crystal, space group, case, theory, result
monoclinic La6SbAs2S3, "C2/m, No. 12", -, r²SCAN+rVV10, single-crystal elastic constant C46 -11.1 GPa
tetragonal NiPtNbO6 (nickel platinum niobium oxide), "P4_2nm, No. 102", -, r²SCAN+U, atomic volume 11.0 Å³ per atom
monoclinic Hg4NiF10 (mercury nickel fluoride), "C2/m, No. 12", -, r²SCAN+U, mean Ni spin magnetic moment including the spin polarization it induces 2 Bohr magnetons
Ca2S, R-3m, -, r²SCAN+rVV10, plasma frequency 1.98 eV; root-mean-square Fermi velocity 3.52 ×10⁵ m/s; ρλ 47.4 ×10⁻¹⁶ Ω m²; min. plasma freq. 1.07 eV; ħω_p (max) 2.30 eV; figure of merit ρλ along the optimal transport axis 35.0 ×10⁻¹⁶ Ω m²
hexagonal ScOsGe (scandium osmium germanide), "P-62m, No. 189", -, r2SCAN meta-GGA, 450 nm reflectance 48 %; 550 nm reflectance 49 %; 633 nm reflectance 53 %; 650 nm reflectance 52 %
hexagonal Ca3IrAl3Si2 (calcium iridium aluminum silicide), "P-62m, No. 189", Mössbauer hyperfine parameters of 193Ir, r2SCAN meta-GGA, Ir Mössbauer shift δ (w.r.t. Ir metal) 0.64 mm/s
La4CoAu2, C2/m, -, r2SCAN meta-GGA, D(EF) with spin-orbit interaction 0.89 per eV per atom
monoclinic K2AgCu2Cl6 (potassium silver copper chloride), "C2/m, No. 12", -, r²SCAN+rVV10, dNN(Cu–Cl) 2.17 Å; dNN(Ag–Cl) 2.60 Å; dNN(K–Cl) 3.10 Å
triclinic Pb3FeF9·H2O, "P-1, No. 2", -, r²SCAN+U, enthalpy of formation -2.33 eV per atom
Y3Ni4Sn4, Immm, -, r2SCAN meta-GGA, Y 4d projected DOS at the Fermi level (states/eV per Y atom) 0.72; Ni 3d projected DOS at the Fermi level (states/eV per Ni atom) 0.66; Sn 5s projected DOS at the Fermi level (states/eV per Sn atom) 0.024; Sn 5p projected DOS at the Fermi level (states/eV per Sn atom) 0.47
Ta6MoOs, I4/mmm, -, r2SCAN meta-GGA, L* (CIELAB colour) 77; colour parameter a* 4; b* value 1; C* (CIELAB color) 4
triclinic CoClF2, "P-1, No. 2", -, HSE06 hybrid DFT, calculated lowest direct bandgap 3.30 eV
orthorhombic AgIrF7 (silver iridium fluoride), "Pnma, No. 62", -, r2SCAN meta-GGA, "effective mass of holes in the c direction 2.0 m_0; b-axis hole mass mh,b 6.9 m_0; hole mass along the a-axis 17 m_0"
BaAg3As2, C2/m, -, r2SCAN meta-GGA, single-crystal elastic constant C44 24.3 GPa; single-crystal elastic constant C55 32.4 GPa; single-crystal elastic constant C66 22.5 GPa; single-crystal elastic constant C15 -12.6 GPa; single-crystal elastic constant C25 2.1 GPa; single-crystal elastic constant C35 1.4 GPa
trigonal TlNpVCl6 (thallium neptunium vanadium chloride), "P-31c, No. 163", -, r²SCAN+U, net spin moment 0.00 μB per atom
Pb4GaSb3O13, R3m, -, HSE06 hybrid DFT, calculated bandgap energy 2.22 eV
tetragonal Sm2Fe2O3Se2, "I4/mmm, No. 139", -, r2SCAN meta-GGA, electron band mass 18.00 m_0
orthorhombic Ir-Pd-Zn-In compound IrPdZnIn, "Pmmm, No. 47", -, r2SCAN meta-GGA, volume-normalized absorption cross section of a small nanosphere in water (400–700 nm) 18 μm²/μm³; volume-normalized absorption cross section of a small nanosphere in water (700–1350 nm) 6.2 μm²/μm³
orthorhombic Ta-Zn compound TaZn5, "Cmmm, No. 65", -, r2SCAN meta-GGA, bulk resistivity times mean free path along the axis where the product is largest 20.1 ×10⁻¹⁶ Ω m²
Ruddlesden-Popper Rb2CdCl4, -, -, r²SCAN+rVV10, compression modulus 25 GPa
triclinic C18H22MgO14, "P-1, No. 2", -, HSE06 hybrid DFT, calculated bandgap energy 4.18 eV
La2PdPtSi4, Amm2, -, r2SCAN meta-GGA, atomic volume 19.7 Å³ per atom
Ce2Ru2Pb, Cmmm, -, r2SCAN meta-GGA, enthalpy of formation -0.49 eV per atom
trigonal Li2SrSiO4, "P3_121, No. 152", -, GW (G₀W₀@r²SCAN), "calculated lowest direct bandgap 8.05 eV; quasiparticle weight at the valence band maximum 0.80; spectral weight of the quasiparticle peak at the CBM 0.87; calculated electronic band gap Eg with SOC included 7.83 eV; calculated direct gap Eg,dir with spin-orbit coupling included 8.05 eV"
rhombohedral Sc-Rh-Sn compound Sc3Rh4Sn, "R-3m, No. 166", -, r2SCAN meta-GGA, Bader partial charge averaged over Sc sites 1.59 e; Bader partial charge averaged over Rh sites -1.27 e; Bader partial charge averaged over Sn sites 0.32 e
tetragonal Zr-Ir-Ga compound Zr2IrGa2, "P4/mnc, No. 128", -, r2SCAN meta-GGA, enthalpy of formation -0.83 eV per atom
orthorhombic Ni-Ru-Zn-Ga compound NiRuZnGa, "Pmmm, No. 47", -, r2SCAN meta-GGA, single-crystal elastic constant C11 266 GPa; single-crystal elastic constant C12 167 GPa; single-crystal elastic constant C13 157 GPa; single-crystal elastic constant C22 341 GPa; single-crystal elastic constant C23 99.6 GPa; single-crystal elastic constant C33 314 GPa
orthorhombic Sc-Ti-Pt compound Sc2TiPt3, "Immm, No. 71", -, r2SCAN meta-GGA, density of electronic states at εF 0.46 per eV per atom
TiPd6Ag, P4/mmm, -, r2SCAN meta-GGA, imaginary part of the interband dielectric function at 0.5 eV 48; imaginary part of the interband dielectric function at 0.75 eV 26; imaginary part of the interband dielectric function at 1 eV 21; imaginary part of the interband dielectric function at 1.25 eV 25; imaginary part of the interband dielectric function at 1.5 eV 39; imaginary part of the interband dielectric function at 2 eV 38
Zr2ZnAs, P21/m, -, r2SCAN meta-GGA, plasma frequency 3.57 eV; root-mean-square Fermi velocity 4.61 ×10⁵ m/s; ρλ 18.2 ×10⁻¹⁶ Ω m²; min. plasma freq. 2.39 eV; ħω_p (max) 4.82 eV; figure of merit ρλ along the optimal transport axis 10.0 ×10⁻¹⁶ Ω m²
trigonal Mg-Zn-In compound Mg4ZnIn7, "P-3m1, No. 164", -, r2SCAN meta-GGA, atomic volume 23.2 Å³ per atom
cubic RbMgBO3, "P2_13, No. 198", -, r²SCAN + spin-orbit coupling, r2SCAN-calculated gap including spin-orbit effects 5.13 eV